With phonons at Γ and the response to a field (r²SCAN+rVV10), we obtain for tetragonal Tl4CaTe3 [I4/mcm] (temperature: 300, bands: hse06, carriers: holes, doping: 19) a static dielectric constant used in AMSET of 47.7 and an effective polar phonon energy of 13 meV.
With G₀W₀@r²SCAN, we obtain for hexagonal TaW3C4 [P-6m2] a G0W0 electron lifetime at 2 eV of 15.4 fs, an electron IMFP at 2 eV (G0W0) of 7.3 nm, an electron IMFP at 5 eV (G0W0) of 1.6 nm, a G0W0 quasiparticle lifetime of holes 2 eV below the Fermi level of 7.2 fs and a hole IMFP at 2 eV (G0W0) of 2.0 nm.
Calculations on cubic AgSbO3 (silver metaantimonate) [Pn-3] with HSE06 hybrid DFT yield a computed band gap E_g of 1.95 eV. In the lab, AgSbO3 (phase not stated) shows a band gap of 2.3 eV.
With r²SCAN+DMFT at 600 K with no U on the anions and a fixed double counting, paramagnetic, from the conductivity under 0.5 eV, we obtain for Ti4Si2N7 [P-3m1] (double counting: fixed, kelvin: 600, wavelength: 555) a DMFT plasma frequency from the optical conductivity below 0.5 eV of 3.84 eV.
With r2SCAN meta-GGA, we obtain for orthorhombic CoNi3Si8 [Cmmm] a mean atomic volume of 12.8 Å3/atom.
With r²SCANh, we obtain for hexagonal BaTaNbO6 [P6_3] a static dielectric constant of 15.1.
With r²SCAN+rVV10, we obtain for orthorhombic SrHgSiS4 [Pnn2] a mean atomic volume of 23.8 Å3/atom.
With Boltzmann equation in PET-MAD, on a structure that the potential relaxed and DFT didn't, we obtain for ZnAlAsSe [R3m] (temperature: 300, grain: 20) an orientationally averaged lattice thermal conductivity κ_lat with grain-boundary scattering (d = 20 nm, T = 300 K, ML potential, BTE) of 4.37 W m⁻¹ K⁻¹.